At the r²SCAN+U level, CaCoNpO6 [P-31c, no. 163] shows a net magnetic moment μ of 0.00 μB/atom.
At the r2SCAN level, Pd6PtAu3 [Pbam, no. 55] shows a DOS at EF with SOC of 1.14 per eV per atom.
According to r2SCAN, Sc2ZrNi4Ge4 [Immm, no. 71] has a mean atomic volume of 14.9 A^3/atom.
At the r2SCAN level, LaMgGa2Al2 [P-3m1, no. 164] shows an aluminum electric field gradient (Vzz) of 0.92 ×10²¹ V/m², an asymmetry parameter of the electric field gradient at Al of 0.00, an abs(CQ) for Al of 3.25 MHz and a max. NQR freq. (Al) of 0.974 MHz.
According to r2SCAN, Sr4HfN4 [P-1, no. 2] has an average atomic basin volume of strontium from Bader analysis of 19.3 Å³, an average atomic basin volume of hafnium from Bader analysis of 13.9 Å³ and an average atomic basin volume of nitrogen from Bader analysis of 21.1 Å³.
According to r2SCAN, TiPd2 [Immm, no. 71] has an Im ε_inter at ħω = 0.5 eV of 28, an Im ε_inter at ħω = 0.75 eV of 33, an Im ε_inter at ħω = 1 eV of 24, an Im ε_inter at ħω = 1.25 eV of 14, an Im ε_inter at ħω = 1.5 eV of 12 and an Im ε_inter at ħω = 2 eV of 18.
According to r²SCAN+U, Ba3Mn2ScO9 [P6_3/mmc, no. 194] has a Mn–O nearest-neighbor distance of 1.88 Å, a Sc–O nearest-neighbor distance of 2.10 Å and a Ba–O nearest-neighbor distance of 2.87 Å.
According to r2SCAN, U2PH2Se [P-3m1] has a selenium electric field gradient (Vzz) of 3.13 ×10²¹ V/m² and an asymmetry parameter of the electric field gradient at Se of 0.00.